First-principles data

Formula  Symmetry  Case  Theory  Remark  Result
C1 Cr1 Ga1 Ta1  P6̄m2, No. 187  neutral Ga-on-Cr antisite defect (GaCr), vs. pure elements, 32 atoms/cell  HSE06  doubtful: it includes the strain energy of another functional's geometry  formation enthalpy 1.68 eV
(1 0 1) In1 Pd2 Pu2 surface  P4/mbm, No. 127  film thickness 6.9 Å  LDA  not the ground state  net magnetic moment μ 2.24 μ_B/atom
HfZr3N2  Amm2  (010) surface, 15.2 Å film  r2SCAN  -  work function 3.31 eV
(1 0 0) Sb3 Sc2 Y1 surface  I4/mmm, No. 139  film thickness 8.4 Å  LDA  -  work function 4.06 eV
In1 La12 Sn3  P4/mmm, No. 123  neutral interstitial O (Oᵢ), vs. pure elements, 32 atoms/cell  r2SCAN+D3(BJ)  doubtful: it includes the strain energy of another functional's geometry  formation enthalpy -4.29 eV
In1 O4 Ta1  C2, No. 5  -  LDA  doubtful: it includes the strain energy of another functional's geometry  ΔE_f -2.73 eV/atom
Cu1 Nb1 Sb3 Ta1  I2₁2₁2₁, No. 24  -  PBEsol  -  ΔE_f -0.18 eV/atom
Ag2SnSe3  -  (010) film, about 13 Å thick ({110} on the underlying cubic axes), with S for the outermost Se  HSE06  -  valence band maximum below the vacuum level 5.55 eV
Ca4Pd4AsP3  Fmm2  -  r2SCAN  -  V/N 20.3 A^3/atom
Ti3Ta2C4  C2/m  Mo substituting for Ta, 1 in 6  LDA  doubtful: it includes the strain energy of another functional's geometry  substitution energy 0.68 eV
Ba1 Bi2 O6  Fddd, No. 70  W at the Bi position (WBi), 1 in every 8 substituted  r2SCAN  -  unit-cell parameter a 7.927 Å; length of lattice vector b 8.107 Å; c-axis length 19.29 Å; average distance from the impurity site to the 6 nearest atoms 1.934 Å; change in cell volume per atom -0.810 %
Al2 Be1 Te4  I4̄, No. 82  neutral Be vacancy (VBe), vs. pure elements, 35 atoms/cell  PET-OMat-S (machine-learned potential)  -  formation enthalpy 1.75 eV
Mg2STe  R3m  neutral Mg vacancy (next to 1 S and 3 Te), 64-atom cell, from the pure elements  HSE06  doubtful: it includes the strain energy of another functional's geometry  formation enthalpy 3.96 eV
Ag2 Mn1 S4 Sn1  I4̄, No. 82  Sb at the Sn position (SbSn), 1 in every 4 substituted  PBEsol+DMFT  -  highest long-lived on-site d-electron moment in the paramagnetic (PM) phase 4.746 μ_B; highest instantaneous on-site magnetic moment of the d electrons 4.774 μ_B
Ge3 Sn2  Cm, No. 8  Bi at the Sn position (BiSn) (site 1 of 4), 1 in every 12 substituted  SOGGA  -  electronic DOS in a window of about ±0.4 eV centered on the Fermi energy 0.180 states/eV per atom
9R-BaRuO₃  R3̄m, No. 166  As at the O position (AsO) (site 1 of 2), 1 in every 18 substituted  PBEsol  -  electronic DOS in a window of about ±0.4 eV centered on the Fermi energy 0.603 states/eV per atom